Simulation summary

Compound	Space group	Functional	Remark	Mixing energy relative to ZnY₂O₄ and MgY₂O₄ in the Fd3̄m structure [meV/atom]
MgZnY4O8	F-43m	LDA	doubtful: it includes the strain energy of another functional's geometry	-0.981